Calculated properties

Task: estimate the PET-MAD-S 1.6 (machine-learned potential) result for tetragonal ZrO2 [No. 137] (at 2.5 GPa).
Answer: lattice thermal conductivity (κxx + κyy + κzz)/3 at 300 K 5.433 W/(m·K), lattice thermal conductivity κ⊥ (normal to c) at 300 K 5.928 W/(m·K), κph ∥ c at 300 K 4.442 W/(m·K) and average κL at 300 K (isotopically pure) 5.453 W/(m·K)
Experiment gives ZrO2 (P42/nmc) at ambient pressure a thermal conductivity of 2.3 W/(m K) (TZP ceramic). Experiment gives ZrO2 (tetragonal, P42/nmc) at ambient pressure a thermal conductivity of 2.5 W/(m K) (ceramic, 293 K, Y2O3-stabilised (Y-TZP)).

Q: What does PET-OMat-S (machine-learned potential) give for trigonal ScGaN2 [No. 156]?
A: The lattice thermal conductivity (κxx + κyy + κzz)/3 at 300 K is 42.76 W/(m·K), the lattice thermal conductivity κ⊥ (normal to c) at 300 K is 46.54 W/(m·K), the κph ∥ c at 300 K is 35.22 W/(m·K) and the average κL at 300 K (isotopically pure) is 43.95 W/(m·K).